First-principles data

Ag3Sc2Au2Zn (P-4m2)
functional: SevenNet-l3i5 (machine-learned potential)
C44: 36.28 GPa
polycrystalline Poisson's ratio ν (Hill average): 0.401
longitudinal sound velocity vl (polycrystalline): 3.602 km/s
shear sound speed (polycrystalline): 1.467 km/s
Debye characteristic temperature from elastic data: 188.3 K

MoCo2 (Cmcm), at 20 GPa
functional: DFT-r2SCAN
longest Mo–X distance (X = first-shell neighbor): 2.542 Å
volume change: -6.032 %

rutile-type IrO₂, [100] axis strained uniaxially by -1%
functional: PET-OMAD-S (machine-learned potential)
E_strained − E_unstrained: 0.305 meV atom⁻¹
uniaxial stress σ (positive in tension): -0.867 GPa

alpha-Hf, -0.5% biaxial strain parallel to (101̄0)
functional: DFT-PBEsol
wavenumber of the lowest-lying optical phonon at the Brillouin zone centre (negative if imaginary): 79.21 1/cm
electron-phonon coupling strength λ: 0.416
300 K electron mean free path: 5.027 nm
measured: unstrained Hf (P63/mmc): electron–phonon coupling constant 0.34 (by McMillan's formula)

ZrTi₂Ni₃Si₃ (No. 156), cell parameters taken from ZrTi₂Pt₃Si₃
functional: DFT-HSE06
remark: without LO-TO splitting
top zone-centre optical mode: 281 1/cm

MgCd2ZnSe4 (R3m)
functional: DFT-HSE06
crystallographic density Dx: 4.873 g cm⁻³
mean NN distance: 2.566 Å
unit-cell parameter a: 4.228 Å
lattice constant c: 41.64 Å
average nearest-neighbor distance at the 4-coordinate Se site: 2.595 Å

FeCo₂Mg₄ (No. 139), cell parameters taken from FeCo₂Al₄
functional: DFT-r2SCAN
remark: doubtful; without LO-TO splitting
top zone-centre optical mode: 471 1/cm

SnSi₅C₆ (No. 115)
functional: GFN1-xTB (tight binding)
wavenumber of the lowest-lying optical phonon at the Brillouin zone centre (negative if imaginary): 109.5 1/cm

TaNb2Cr2Mo (Cmmm)
functional: MACE-MPA-0 (machine-learned potential)
remark: without LO-TO splitting
top zone-centre optical mode: 247 1/cm

hcp In, relaxed from Cmcm
functional: DFT-HSE06
DOS within ~0.2 eV of EF: 0.394 states/eV per atom
mean carrier speed at the Fermi energy: 15.47 10⁵ m/s

Cu₅Si (No. 189), [112̄0] axis strained uniaxially by -1%
functional: DFT-HSE06
cell volume per atom: 12 Å³/atom

Y2H2SeS3 (Pm), -1.5% uniaxial strain along [010]
functional: rVV10
remark: without LO-TO splitting
top zone-centre optical mode: 2531 1/cm

CaThF₆ (No. 225)
functional: optB86b-vdW
remark: doubtful
orientationally averaged effective hole mass (harmonic average): 2.080 m0

LaYNb₂O₈ (No. 82)
functional: DFT-r2SCAN
formation enthalpy: -3.4 eV per atom

HfTiZn (P4/nmm)
functional: MS2
DOS within ~0.2 eV of EF: 1.203 states/eV per atom

Fe₂NiRu₅ (No. 139)
functional: DFT-PBEsol
bulk modulus K: 319 GPa